Simulation summary

* tetragonal MgZnO2 in P4/mmm, under biaxial strain of +3% in the (001) plane, other dimensions fixed: GW (G₀W₀@PBE) calculated band-gap energy 2.65 eV [measured: Mg0.5Zn0.5O (alloy): band gap 4.5 eV (film, metastable solid solution)]
* trigonal Hg4SSeTe2 in P3m1, under uniaxial strain of +1.6% in the [0001] direction: PBE total energy per atom referenced to zero strain 1.326 meV/atom, uniaxial stress (tension positive) 0.827 GPa
* LuFe2B2 in I4/mmm: PBEsol net magnetic moment μ 0.55 μB/atom
* monoclinic Cd5ZnTe6 in C2/m: PET-MAD-S 1.6 (machine-learned potential) formation energy -0.39 eV/atom
* orthorhombic GeSi3O8 in Cmmm: PBE+U calculated smallest valence-to-conduction band gap at the same k-point 3.921 eV
* Tl5Cl4I in P4/mmm: PBE (remark: doubtful) conduction-band effective mass 0.81 m₀
* rhombohedral barium titanate in R3m: WC conduction-band effective mass 0.97 m₀ [measured: BaTiO3 (phase not stated): electron mass 10 m_e (smallest effective mass, slightly oxygen-deficient)]
* monoclinic AgP2VSe6 in C2: PBE+D3(BJ) DOS within ~0.2 eV of E_F 0.474 states/eV per atom, spin polarization near the Fermi level 99.81 %, largest local spin magnetic moment μ_spin 1.902 μB